Relaxed structures from a DFT study of Al(CH3CH(CH2)CH3)3 adsorbed on Al/Sc-terminated Al3Sc(111) precovered with 2.5 CH3CH(CH2)CH3 per nm²

They can include metastable forms and reference structures, such as a clean host or a free molecule. Learned potentials proposed many of the starting structures, and made any amorphous part.

A slab (Al84C20H45Sc28), relaxed in rev-vdW-DF2 with the first 56 atoms held:
177
Lattice="15.3199 0 0 -7.66 13.2674 0 0 0 25" pbc="T T F"
Sc 0 0 6
Al 7.66 0 6
Al 2.736 0.948 6
Al 10.396 0.948 6
Sc 5.471 1.895 6
Al 13.131 1.895 6
Al 0.547 2.843 6
Al 8.207 2.843 6
Al 3.283 3.791 6
Sc 10.943 3.791 6
Al -1.641 4.738 6
Al 6.019 4.738 6
Sc 1.094 5.686 6
Al 8.754 5.686 6
Al -3.83 6.634 6
Al 3.83 6.634 6
Al -1.094 7.581 6
Sc 6.566 7.581 6
Al 1.641 8.529 6
Al 9.301 8.529 6
Sc -3.283 9.477 6
Al 4.377 9.477 6
Al -0.547 10.424 6
Al 7.113 10.424 6
Al -5.471 11.372 6
Sc 2.189 11.372 6
Al -2.736 12.32 6
Al 4.924 12.32 6
Al 6.019 0.316 8.364
Al 13.678 0.316 8.364
Al 1.094 1.264 8.364
Sc 8.754 1.264 8.364
Al 3.83 2.211 8.364
Al 11.49 2.211 8.364
Sc -1.094 3.159 8.364
Al 6.566 3.159 8.364
Al 1.641 4.107 8.364
Al 9.301 4.107 8.364
Sc 4.377 5.054 8.364
Al 12.037 5.054 8.364
Al -0.547 6.002 8.364
Al 7.113 6.002 8.364
Al 2.189 6.95 8.364
Sc 9.848 6.95 8.364
Al -2.736 7.897 8.364
Al 4.924 7.897 8.364
Sc 0 8.845 8.364
Al 7.66 8.845 8.364
Al -4.924 9.793 8.364
Al 2.736 9.793 8.364
Al -2.189 10.74 8.364
Sc 5.471 10.74 8.364
Al 0.547 11.688 8.364
Al 8.207 11.688 8.364
Sc -4.377 12.636 8.364
Al 3.283 12.636 8.364
Al 4.396 0.63 10.746
Sc 12.055 0.639 10.697
Al 7.099 1.609 10.719
Al 9.866 2.525 10.739
Sc -2.146 6.331 10.741
Al 5.474 6.312 10.749
Al 8.216 7.283 10.709
Al -4.354 8.216 10.739
Sc 3.306 8.216 10.715
Al -1.651 9.193 10.721
Al 1.119 10.111 10.747
Al -6.02 12.96 10.721
Al -0.568 1.638 10.777
Sc 2.212 2.527 10.797
Al 4.906 3.539 10.808
Al 12.597 3.483 10.755
Al 0.012 4.411 10.765
Sc 7.701 4.433 10.758
Al 2.734 5.394 10.775
Al 10.39 5.438 10.809
Al 0.53 7.345 10.826
Al 6.003 9.213 10.764
Sc 8.775 10.112 10.791
Al -3.846 11.125 10.814
Al 3.855 11.071 10.791
Sc -1.05 12.013 10.754
Al 6.553 11.988 10.764
Al 1.63 13.023 10.815
Sc 15.284 -0.001 13.043
Sc 6.534 7.598 13.034
Al 2.694 0.776 13.095
Al 10.444 1.019 13.144
Sc 5.381 1.943 13.115
Al 8.158 2.679 13.061
Sc 10.862 3.824 13.104
Al -1.702 4.612 13.082
Al 6.037 4.832 13.113
Sc 1.01 5.731 13.131
Al -3.788 6.719 13.118
Al 9.264 8.352 13.076
Sc -3.365 9.52 13.117
Al -0.588 10.276 13.06
Sc 2.121 11.429 13.118
Al -2.697 12.407 13.133
Al 0.497 2.879 13.245
Al 3.797 6.607 13.237
Al 1.696 8.609 13.159
Al 7.047 10.462 13.225
Al 13.117 1.904 13.292
Al 4.367 9.518 13.287
Al 4.893 12.32 13.25
Al 7.6 0.015 13.397
Al 3.221 3.846 13.392
Al 8.704 5.69 13.394
Al -1.148 7.62 13.371
Al -5.539 11.377 13.388
H 4.899 2.27 15.194
C 4.089 3.049 15.164
H 10.501 4.264 15.184
C 9.572 4.898 15.161
H 0.477 6.048 15.208
C -0.336 6.82 15.161
H -3.927 9.761 15.199
C -4.702 10.573 15.164
H 1.798 11.944 15.181
C 0.821 12.5 15.165
H 7.866 3.592 15.531
H -2.327 5.987 15.501
H 8.677 9.643 15.514
H -0.836 11.128 15.526
H 8.779 0.193 15.631
H 2.13 2.174 15.568
H 4.587 3.941 15.586
H 9.931 5.839 15.621
H 0.146 7.714 15.597
H -4.186 11.443 15.61
C 2.986 2.578 16.149
C 8.555 4.234 16.122
H 7.19 5.943 16.114
C -1.466 6.34 16.11
C -5.842 10.123 16.116
C -0.146 11.764 16.122
H -6.787 12.096 16.113
H 6.139 0.186 16.211
H 2.143 4.585 16.321
H -0.708 4.307 16.355
H -2.257 8.362 16.352
H 3.776 0.57 16.464
H 1.178 10.073 16.513
H 9.828 2.53 16.617
H 10.34 8.18 16.603
C 7.704 5.286 16.835
C -6.458 11.326 16.831
C -1.003 12.765 16.897
C 2.473 3.759 16.971
C -1.028 5.158 16.978
C -1.958 7.501 16.974
C 3.475 1.448 17.057
C 9.26 3.323 17.131
C 9.959 9.075 17.122
C 0.611 10.834 17.074
H 7.987 11.026 17.428
H 6.935 4.81 17.465
H 8.333 5.918 17.483
H -5.722 11.791 17.508
H -1.766 12.254 17.504
H 7.285 0.102 17.574
H 1.623 3.464 17.604
H 3.272 4.147 17.626
H -1.854 4.816 17.621
H -0.184 5.444 17.627
H -2.825 7.206 17.584
H 4.346 1.772 17.652
H 9.968 3.901 17.748
H -1.158 7.838 17.654
H -4.546 9.477 17.748
H 1.326 11.405 17.689
H 2.682 1.133 17.754
H 8.535 2.841 17.807
H 9.139 8.761 17.787
H -0.083 10.312 17.753

A slab (Al84C20H45Sc28), relaxed in rev-vdW-DF2 with the first 56 atoms held:
177
Lattice="15.3199 0 0 -7.66 13.2674 0 0 0 25" pbc="T T F"
Sc 0 0 6
Al 7.66 0 6
Al 2.736 0.948 6
Al 10.396 0.948 6
Sc 5.471 1.895 6
Al 13.131 1.895 6
Al 0.547 2.843 6
Al 8.207 2.843 6
Al 3.283 3.791 6
Sc 10.943 3.791 6
Al -1.641 4.738 6
Al 6.019 4.738 6
Sc 1.094 5.686 6
Al 8.754 5.686 6
Al -3.83 6.634 6
Al 3.83 6.634 6
Al -1.094 7.581 6
Sc 6.566 7.581 6
Al 1.641 8.529 6
Al 9.301 8.529 6
Sc -3.283 9.477 6
Al 4.377 9.477 6
Al -0.547 10.424 6
Al 7.113 10.424 6
Al -5.471 11.372 6
Sc 2.189 11.372 6
Al -2.736 12.32 6
Al 4.924 12.32 6
Al 6.019 0.316 8.364
Al 13.678 0.316 8.364
Al 1.094 1.264 8.364
Sc 8.754 1.264 8.364
Al 3.83 2.211 8.364
Al 11.49 2.211 8.364
Sc -1.094 3.159 8.364
Al 6.566 3.159 8.364
Al 1.641 4.107 8.364
Al 9.301 4.107 8.364
Sc 4.377 5.054 8.364
Al 12.037 5.054 8.364
Al -0.547 6.002 8.364
Al 7.113 6.002 8.364
Al 2.189 6.95 8.364
Sc 9.848 6.95 8.364
Al -2.736 7.897 8.364
Al 4.924 7.897 8.364
Sc 0 8.845 8.364
Al 7.66 8.845 8.364
Al -4.924 9.793 8.364
Al 2.736 9.793 8.364
Al -2.189 10.74 8.364
Sc 5.471 10.74 8.364
Al 0.547 11.688 8.364
Al 8.207 11.688 8.364
Sc -4.377 12.636 8.364
Al 3.283 12.636 8.364
Sc 12.08 0.649 10.738
Al 12.595 3.499 10.71
Sc 7.684 4.426 10.707
Al 8.228 7.263 10.741
Sc 3.3 8.216 10.705
Al -1.671 9.182 10.726
Al 1.107 10.107 10.742
Al -6.034 12.973 10.732
Al 4.402 0.629 10.753
Al 7.122 1.614 10.758
Al -0.556 1.657 10.819
Sc 2.237 2.534 10.763
Al 9.856 2.521 10.752
Al 4.914 3.544 10.81
Al 0.033 4.429 10.751
Al 2.744 5.405 10.762
Al 10.385 5.429 10.777
Sc -2.16 6.323 10.781
Al 5.47 6.315 10.755
Al 0.525 7.337 10.811
Al -4.368 8.199 10.756
Al 6.004 9.214 10.774
Sc 8.773 10.112 10.775
Al -3.856 11.134 10.827
Al 3.839 11.063 10.754
Sc -1.056 12.014 10.76
Al 6.572 11.989 10.755
Al 1.635 13.018 10.811
Sc 10.924 3.796 13.035
Sc 6.54 7.592 13.046
Sc 15.231 0.028 13.11
Al 2.677 0.788 13.088
Al 10.436 1.014 13.132
Sc 5.395 1.954 13.118
Al 0.596 2.936 13.146
Al -1.677 4.585 13.08
Al 6.065 4.813 13.143
Sc 1.03 5.757 13.12
Al 9.265 8.38 13.087
Al 1.68 8.601 13.139
Sc -3.376 9.503 13.117
Al -0.621 10.263 13.065
Sc 2.097 11.415 13.104
Al 4.839 12.198 13.088
Al 8.187 2.807 13.212
Al 3.809 6.608 13.225
Al 7.047 10.455 13.222
Al -2.693 12.406 13.154
Al 8.745 5.676 13.293
Al 11.455 6.649 13.277
Al 4.35 9.484 13.283
Al 7.616 0.051 13.382
Al 13.089 1.909 13.36
Al 3.243 3.858 13.382
Al -1.184 7.581 13.399
Al -5.558 11.381 13.398
C 13.804 1.014 15.14
H 1.457 11.556 15.148
C 0.711 12.398 15.143
H 14.681 0.31 15.182
H 4.965 2.349 15.182
C 4.089 3.051 15.157
H 0.456 5.989 15.184
C -0.356 6.766 15.171
H -3.777 9.966 15.188
C -4.695 10.613 15.173
H 12.958 0.372 15.463
H -0.2 11.889 15.519
H 2.261 1.93 15.57
H 4.518 3.971 15.597
H -1.221 6.202 15.576
H 8.886 9.354 15.552
H -4.319 11.55 15.627
H 9.481 0.907 15.724
H 0.645 8.626 15.68
H -0.553 2.813 15.886
H 12.309 3.295 15.853
H 7.052 1.377 16.112
C 3.04 2.479 16.143
H -1.808 8.965 16.055
C -5.716 9.966 16.139
C 8.849 0.139 16.215
H 1.875 4.322 16.203
C 0.06 7.842 16.203
H 8.303 11.72 16.167
C 14.062 2.046 16.264
H 4.133 0.635 16.564
H -4.505 8.208 16.593
C 12.771 2.748 16.693
H 1.89 6.84 16.843
C -1.164 8.513 16.827
H 2.944 12.249 16.81
C 7.664 0.855 16.864
C 2.349 3.614 16.901
C 8.798 11.037 16.876
C 3.677 1.477 17.112
H 12.034 2.015 17.063
C -5.027 9.019 17.126
H 0.355 0.9 17.199
C 0.967 7.248 17.285
C 2.055 12.711 17.271
H 7.013 0.134 17.387
H -1.772 7.779 17.383
C -0.611 1.355 17.471
H 12.967 3.473 17.498
H 3.081 4.176 17.505
H -0.864 9.309 17.526
H 8.018 10.584 17.507
H -5.862 11.639 17.524
H 8.007 1.602 17.597
H 1.572 3.23 17.577
H 4.468 1.961 17.708
H -4.284 9.563 17.733
H 2.928 1.066 17.808
H 0.455 6.43 17.821
H 9.562 8.561 17.811
H 1.486 11.915 17.78
H 14.055 0.553 17.852
H 10.059 0.157 18.037
H 1.253 8.012 18.024
H -0.436 2.067 18.293

A slab (Al84C20H45Sc28), relaxed in rev-vdW-DF2 with the first 56 atoms held:
177
Lattice="15.3199 0 0 -7.66 13.2674 0 0 0 25" pbc="T T F"
Sc 0 0 6
Al 7.66 0 6
Al 2.736 0.948 6
Al 10.396 0.948 6
Sc 5.471 1.895 6
Al 13.131 1.895 6
Al 0.547 2.843 6
Al 8.207 2.843 6
Al 3.283 3.791 6
Sc 10.943 3.791 6
Al -1.641 4.738 6
Al 6.019 4.738 6
Sc 1.094 5.686 6
Al 8.754 5.686 6
Al -3.83 6.634 6
Al 3.83 6.634 6
Al -1.094 7.581 6
Sc 6.566 7.581 6
Al 1.641 8.529 6
Al 9.301 8.529 6
Sc -3.283 9.477 6
Al 4.377 9.477 6
Al -0.547 10.424 6
Al 7.113 10.424 6
Al -5.471 11.372 6
Sc 2.189 11.372 6
Al -2.736 12.32 6
Al 4.924 12.32 6
Al 6.019 0.316 8.364
Al 13.678 0.316 8.364
Al 1.094 1.264 8.364
Sc 8.754 1.264 8.364
Al 3.83 2.211 8.364
Al 11.49 2.211 8.364
Sc -1.094 3.159 8.364
Al 6.566 3.159 8.364
Al 1.641 4.107 8.364
Al 9.301 4.107 8.364
Sc 4.377 5.054 8.364
Al 12.037 5.054 8.364
Al -0.547 6.002 8.364
Al 7.113 6.002 8.364
Al 2.189 6.95 8.364
Sc 9.848 6.95 8.364
Al -2.736 7.897 8.364
Al 4.924 7.897 8.364
Sc 0 8.845 8.364
Al 7.66 8.845 8.364
Al -4.924 9.793 8.364
Al 2.736 9.793 8.364
Al -2.189 10.74 8.364
Sc 5.471 10.74 8.364
Al 0.547 11.688 8.364
Al 8.207 11.688 8.364
Sc -4.377 12.636 8.364
Al 3.283 12.636 8.364
Al -0.523 1.571 10.739
Al 4.946 3.475 10.742
Al 12.585 3.455 10.707
Sc 7.679 4.413 10.713
Al 2.705 5.373 10.719
Al 10.405 5.372 10.744
Sc -2.154 6.291 10.746
Al 6.045 9.154 10.742
Al -3.814 11.055 10.742
Al 3.824 11.054 10.712
Sc -1.083 11.999 10.697
Al -6.044 12.934 10.721
Al 4.34 0.578 10.813
Sc 12.055 0.622 10.789
Al 7.131 1.563 10.79
Sc 2.23 2.518 10.754
Al 9.813 2.486 10.764
Al -0.033 4.367 10.812
Al 5.419 6.261 10.816
Al 8.202 7.233 10.752
Al 0.558 7.29 10.758
Al -4.403 8.156 10.808
Sc 3.303 8.218 10.79
Al -1.635 9.155 10.761
Al 1.051 10.072 10.775
Sc 8.794 10.079 10.759
Al 6.525 11.942 10.822
Al 1.636 12.975 10.756
Sc 10.909 3.787 13.029
Sc 2.154 11.394 13.035
Sc 5.385 1.883 13.112
Al 13.161 2.07 13.081
Al 0.555 2.754 13.115
Al 3.304 3.99 13.059
Sc 1.002 5.712 13.11
Al 11.487 6.552 13.122
Sc 6.483 7.558 13.104
Al -1.118 7.734 13.117
Sc -3.384 9.475 13.106
Al 4.413 9.664 13.08
Al 7.138 10.323 13.149
Al -5.473 11.551 13.077
Al -2.726 12.248 13.145
Sc 7.571 13.265 13.12
Al 10.32 0.944 13.219
Al 6.042 4.652 13.156
Al 8.742 5.72 13.216
Al 1.571 8.538 13.249
Al 7.626 0.021 13.26
Al 8.179 2.815 13.295
Al -0.575 10.436 13.294
Al 2.677 0.968 13.394
Al -1.692 4.74 13.372
Al 3.747 6.686 13.404
Al 9.247 8.485 13.383
Al 4.859 12.347 13.382
C -5.045 9.092 15.14
H -4.069 9.653 15.135
C 3.772 1.408 15.162
H 4.886 1.554 15.181
C -0.604 5.118 15.154
H 0.398 5.627 15.188
C 4.884 7.051 15.161
H 5.989 7.254 15.169
C 5.926 12.751 15.168
H 6.944 13.225 15.204
H 2.769 3.319 15.476
H -0.398 4.105 15.548
H 9.58 9.874 15.509
H 3.682 0.416 15.646
H 12.192 1.107 15.587
H 4.844 6.043 15.618
H 3.795 8.902 15.554
H 6.092 11.744 15.594
H -2.026 6.688 15.661
H 10.88 7.111 15.787
H 12.171 4.448 16.008
H 8.389 7.21 16.014
H 3.353 12.174 15.996
C 12.7 0.294 16.148
C 3.148 2.474 16.093
C 4.232 8.061 16.136
H 1.214 1.471 16.164
C -1.49 5.868 16.182
H 2.365 6.938 16.229
C 10.412 8.011 16.236
H 5.021 3.522 16.497
H 6.051 9.203 16.525
H 14.261 1.671 16.802
C -2.532 4.926 16.788
C 9.053 7.601 16.801
C 3.959 12.675 16.769
C 1.955 1.902 16.856
H 0.042 7.267 16.858
C 3.093 7.401 16.913
H -2.984 8.748 16.975
C 4.189 3.058 17.053
C 5.269 8.665 17.087
C 13.543 0.96 17.239
C -0.635 6.509 17.28
H 8.551 8.466 17.267
H 10.937 -0.001 17.399
H -2.038 4.124 17.361
C -3.989 8.508 17.359
H 4.417 11.893 17.397
H 2.28 1.104 17.545
H 1.451 2.681 17.45
H 12.113 5.466 17.47
H 2.556 8.134 17.535
H 3.486 6.611 17.575
H 9.165 6.818 17.567
H 4.611 2.268 17.696
H 3.74 3.825 17.704
H 5.759 7.875 17.68
H 14.113 0.206 17.807
H -0.021 5.747 17.789
H -4.402 9.422 17.818
H 4.799 9.375 17.787
H 12.906 1.512 17.948
H -1.264 7 18.039
H -3.882 7.752 18.152

A slab (Al84C20H45Sc28), relaxed in rev-vdW-DF2 with the first 56 atoms held:
177
Lattice="15.3199 0 0 -7.66 13.2674 0 0 0 25" pbc="T T F"
Sc 0 0 6
Al 7.66 0 6
Al 2.736 0.948 6
Al 10.396 0.948 6
Sc 5.471 1.895 6
Al 13.131 1.895 6
Al 0.547 2.843 6
Al 8.207 2.843 6
Al 3.283 3.791 6
Sc 10.943 3.791 6
Al -1.641 4.738 6
Al 6.019 4.738 6
Sc 1.094 5.686 6
Al 8.754 5.686 6
Al -3.83 6.634 6
Al 3.83 6.634 6
Al -1.094 7.581 6
Sc 6.566 7.581 6
Al 1.641 8.529 6
Al 9.301 8.529 6
Sc -3.283 9.477 6
Al 4.377 9.477 6
Al -0.547 10.424 6
Al 7.113 10.424 6
Al -5.471 11.372 6
Sc 2.189 11.372 6
Al -2.736 12.32 6
Al 4.924 12.32 6
Al 6.019 0.316 8.364
Al 13.678 0.316 8.364
Al 1.094 1.264 8.364
Sc 8.754 1.264 8.364
Al 3.83 2.211 8.364
Al 11.49 2.211 8.364
Sc -1.094 3.159 8.364
Al 6.566 3.159 8.364
Al 1.641 4.107 8.364
Al 9.301 4.107 8.364
Sc 4.377 5.054 8.364
Al 12.037 5.054 8.364
Al -0.547 6.002 8.364
Al 7.113 6.002 8.364
Al 2.189 6.95 8.364
Sc 9.848 6.95 8.364
Al -2.736 7.897 8.364
Al 4.924 7.897 8.364
Sc 0 8.845 8.364
Al 7.66 8.845 8.364
Al -4.924 9.793 8.364
Al 2.736 9.793 8.364
Al -2.189 10.74 8.364
Sc 5.471 10.74 8.364
Al 0.547 11.688 8.364
Al 8.207 11.688 8.364
Sc -4.377 12.636 8.364
Al 3.283 12.636 8.364
Al -0.521 1.577 10.737
Al 12.582 3.457 10.705
Sc 7.678 4.413 10.715
Al 2.709 5.369 10.732
Al 10.404 5.374 10.745
Sc -2.155 6.292 10.746
Al 6.046 9.154 10.741
Al -3.81 11.054 10.734
Al 3.823 11.057 10.711
Sc -1.078 11.998 10.693
Al -6.046 12.935 10.709
Al 4.343 0.579 10.812
Sc 12.059 0.623 10.79
Al 7.133 1.563 10.792
Sc 2.229 2.514 10.755
Al 9.815 2.486 10.765
Al 4.943 3.476 10.751
Al -0.034 4.365 10.822
Al 5.421 6.262 10.816
Al 8.203 7.233 10.753
Al 0.56 7.287 10.759
Al -4.403 8.156 10.805
Sc 3.305 8.219 10.792
Al -1.633 9.155 10.758
Al 1.054 10.072 10.777
Sc 8.794 10.08 10.755
Al 6.524 11.941 10.816
Al 1.639 12.977 10.761
Sc 10.91 3.788 13.029
Sc 2.158 11.396 13.04
Al -5.468 11.552 13.048
Sc 15.239 0 13.1
Sc 5.385 1.878 13.115
Al 13.169 2.073 13.076
Al 0.568 2.76 13.145
Al 3.283 3.982 13.089
Sc 1.002 5.713 13.121
Al 11.483 6.557 13.124
Sc 6.485 7.561 13.106
Al -1.116 7.737 13.111
Sc -3.381 9.477 13.098
Al 4.419 9.673 13.076
Al 7.141 10.327 13.143
Al -2.716 12.25 13.134
Al 10.326 0.946 13.229
Al 6.034 4.654 13.157
Al 8.742 5.723 13.223
Al 1.573 8.539 13.248
Al 7.627 0.022 13.27
Al 8.179 2.816 13.293
Al -0.572 10.437 13.296
Al 2.679 0.964 13.383
Al -1.694 4.743 13.375
Al 3.751 6.686 13.407
Al 9.25 8.492 13.386
Al 4.864 12.36 13.405
C -5.044 9.148 15.13
H -4.071 9.715 15.115
C 3.728 1.451 15.157
H 4.734 1.954 15.17
C -0.622 5.143 15.161
H 0.386 5.639 15.196
C 4.883 7.077 15.163
H 5.991 7.256 15.174
C 5.985 12.751 15.163
H 7.07 13.043 15.174
H 3.802 8.94 15.512
H 9.576 9.935 15.481
H 12.517 1.303 15.58
H 3.077 2.252 15.564
H -0.429 4.134 15.569
H 4.822 6.076 15.632
H -2.042 6.726 15.632
H 6.012 11.74 15.613
H -3.521 12.648 15.671
H 10.893 7.188 15.825
H 12.147 4.5 16.018
H 8.401 7.275 16.043
H -5.968 13.02 16.03
C 12.929 0.441 16.147
C 4.241 8.115 16.115
H 3.387 12.592 16.109
C 3.801 0.302 16.19
C -1.508 5.915 16.171
H 2.368 7.007 16.248
C 10.418 8.095 16.251
H 6.07 9.254 16.458
H -0.605 1.577 16.68
C 2.432 0.014 16.804
H 5.836 0.75 16.842
C -2.555 4.988 16.792
H 0.025 7.325 16.821
C 9.059 7.691 16.822
C 4.099 13.007 16.841
C 3.103 7.483 16.916
C 5.283 8.747 17.041
H -2.987 8.868 16.976
C 13.913 1.006 17.176
C 4.834 0.61 17.279
H 2.053 0.897 17.347
C -0.656 6.578 17.258
H 8.55 8.564 17.264
H -2.064 4.194 17.378
C -3.991 8.627 17.364
H 11.207 0.439 17.488
H 12.092 5.542 17.463
H 2.574 8.236 17.52
H 4.466 12.176 17.467
H -5.173 12.443 17.516
H 3.493 6.709 17.598
H 9.173 6.928 17.608
H 5.767 7.978 17.666
H 4.82 9.49 17.71
H 14.383 0.191 17.752
H 4.567 1.532 17.821
H -0.045 5.827 17.785
H -4.414 9.548 17.799
H 13.403 1.676 17.886
H -1.287 7.088 18.002
H -2.766 13.057 18.011
H -3.878 7.892 18.176

A slab (Al85C32H72Sc28), relaxed in rev-vdW-DF2 with the first 56 atoms held:
217
Lattice="15.3199 0 0 -7.66 13.2674 0 0 0 30" pbc="T T F"
Sc 0 0 6
Al 7.66 0 6
Al 2.736 0.948 6
Al 10.396 0.948 6
Sc 5.471 1.895 6
Al 13.131 1.895 6
Al 0.547 2.843 6
Al 8.207 2.843 6
Al 3.283 3.791 6
Sc 10.943 3.791 6
Al -1.641 4.738 6
Al 6.019 4.738 6
Sc 1.094 5.686 6
Al 8.754 5.686 6
Al -3.83 6.634 6
Al 3.83 6.634 6
Al -1.094 7.581 6
Sc 6.566 7.581 6
Al 1.641 8.529 6
Al 9.301 8.529 6
Sc -3.283 9.477 6
Al 4.377 9.477 6
Al -0.547 10.424 6
Al 7.113 10.424 6
Al -5.471 11.372 6
Sc 2.189 11.372 6
Al -2.736 12.32 6
Al 4.924 12.32 6
Al 6.019 0.316 8.364
Al 13.678 0.316 8.364
Al 1.094 1.264 8.364
Sc 8.754 1.264 8.364
Al 3.83 2.211 8.364
Al 11.49 2.211 8.364
Sc -1.094 3.159 8.364
Al 6.566 3.159 8.364
Al 1.641 4.107 8.364
Al 9.301 4.107 8.364
Sc 4.377 5.054 8.364
Al 12.037 5.054 8.364
Al -0.547 6.002 8.364
Al 7.113 6.002 8.364
Al 2.189 6.95 8.364
Sc 9.848 6.95 8.364
Al -2.736 7.897 8.364
Al 4.924 7.897 8.364
Sc 0 8.845 8.364
Al 7.66 8.845 8.364
Al -4.924 9.793 8.364
Al 2.736 9.793 8.364
Al -2.189 10.74 8.364
Sc 5.471 10.74 8.364
Al 0.547 11.688 8.364
Al 8.207 11.688 8.364
Sc -4.377 12.636 8.364
Al 3.283 12.636 8.364
Sc 12.054 0.613 10.719
Sc 2.22 2.504 10.687
Al 10.423 5.358 10.735
Sc -2.156 6.277 10.736
Al 0.549 7.26 10.747
Al 8.212 7.268 10.705
Sc -1.077 12.004 10.679
Al -6.038 12.939 10.719
Al 4.352 0.58 10.821
Al -0.532 1.576 10.771
Al 7.089 1.565 10.786
Al 9.797 2.477 10.8
Al 12.587 3.435 10.751
Al 4.946 3.478 10.772
Al -0.007 4.379 10.844
Sc 7.679 4.422 10.787
Al 2.75 5.374 10.796
Al 5.466 6.291 10.755
Al -4.391 8.157 10.816
Sc 3.28 8.193 10.753
Al -1.637 9.151 10.773
Al 6.018 9.171 10.759
Al 1.062 10.086 10.767
Sc 8.781 10.096 10.76
Al 3.855 11.03 10.769
Al -3.808 11.052 10.753
Al 6.545 11.956 10.811
Al 1.639 12.953 10.76
Al 3.266 3.88 13.026
Al 10.38 0.904 13.096
Al 0.585 2.821 13.103
Sc 10.861 3.758 13.102
Al 8.804 5.85 13.058
Al 11.504 6.517 13.112
Sc 6.581 7.614 13.082
Al -1.079 7.689 13.067
Al 1.546 8.613 13.089
Sc 2.176 11.387 13.13
Al -5.435 11.531 13.06
Al -2.705 12.236 13.126
Al 7.643 0.064 13.19
Al 2.727 0.951 13.182
Sc 5.358 1.887 13.248
Al 13.122 1.962 13.159
Al 5.939 4.775 13.191
Sc 1.075 5.73 13.217
Sc -3.348 9.442 13.199
Al 4.408 9.513 13.158
Al 7.125 10.427 13.244
Al -0.555 10.454 13.232
Al 4.923 12.303 13.218
Sc 7.635 13.266 13.188
Al 9.339 8.521 13.283
Al 8.13 2.881 13.403
Al -1.675 4.697 13.396
Al 3.829 6.711 13.399
C 3.606 1.351 15.091
H -2.651 8.919 15.079
C -4.913 9.122 15.131
H 0.687 0.06 15.235
C 9.248 3.32 15.172
H 10.372 3.291 15.162
C -0.78 5.165 15.229
H 5.971 8.296 15.177
H 2.738 1.992 15.345
H 5.598 2.395 15.322
H 0.19 5.717 15.256
C 2.957 6.344 15.276
H 3.35 0.336 15.444
H 2.06 5.692 15.375
H -5.382 10.079 15.413
H 1.889 12.269 15.378
H 3.768 5.634 15.533
H 2.958 10.797 15.539
H 8.841 5.423 15.563
H -1.47 5.926 15.64
H 9.762 8.333 15.564
H 9.037 2.357 15.68
H -0.31 3.095 15.657
H 7.438 7.325 15.688
H 1.076 8.468 15.698
H 11.622 0.519 15.759
C -3.531 9.004 15.805
H 14.686 1.084 15.854
C 4.812 1.835 15.922
H 6.665 4.266 15.88
Al 5.992 12.048 15.864
H -1.808 13.17 15.902
C 15.191 0.112 16.01
H 12.538 3.458 16.018
H -3.649 6.831 15.996
C 6.616 7.98 16.03
C 8.829 4.464 16.126
H 3.56 8.273 16.07
H -3.285 11.153 16.109
C 2.336 11.533 16.087
C -0.672 3.981 16.217
H 7.968 9.629 16.173
C 2.902 7.436 16.373
H 3.87 3.731 16.469
H 1.496 10.991 16.546
C 4.345 13.061 16.505
C 5.545 0.681 16.617
C -3.417 7.711 16.617
C 1.501 8.005 16.605
H -5.384 12.183 16.565
C 7.424 4.262 16.679
H 5.961 7.38 16.68
C -3.191 10.216 16.676
C -2.038 3.647 16.808
C 7.128 9.222 16.764
H 5.032 9.834 16.774
H 1.353 4.393 16.946
H 10.827 4.85 16.909
H 0.807 7.213 16.931
C 6.03 10.303 16.885
C 4.33 2.86 16.96
H -2.401 7.589 17.027
H -2.155 10.149 17.046
H 6.449 1.04 17.133
C 3.163 12.301 17.124
H 9.461 0.731 17.218
H 7.364 3.296 17.207
C 0.688 0.199 17.322
H 12.456 0.426 17.299
H 1.314 1.115 17.27
C 0.336 4.242 17.341
C 9.824 4.605 17.281
H 4.881 0.22 17.367
H 13.323 2.75 17.444
H -2.398 4.484 17.429
H 7.163 5.058 17.395
H 1.524 8.774 17.393
H -4.129 7.736 17.458
H -3.87 10.262 17.543
C -6.025 12.279 17.456
H 3.568 2.389 17.601
H 5.148 3.214 17.603
H 4.418 6.409 17.592
H 8.732 11.339 17.556
C 3.428 6.877 17.705
H 3.556 11.556 17.843
H 9.894 3.664 17.852
H 0.057 5.138 17.92
H 6.021 10.697 17.923
C 2.232 13.245 17.901
H 0.374 3.389 18.039
H 9.511 5.403 17.975
H 8.485 8.028 18.007
H 2.743 6.107 18.095
C 7.688 8.784 18.124
H -5.368 12.38 18.336
H 1.397 12.7 18.374
H 14.444 1.19 18.494
H 3.512 7.673 18.463
C 15.123 0.327 18.564
H 10.442 0.517 18.687
H 6.888 8.34 18.74
H 8.108 9.632 18.685
H 6.846 12.693 18.709
H 0.42 0.457 19.468
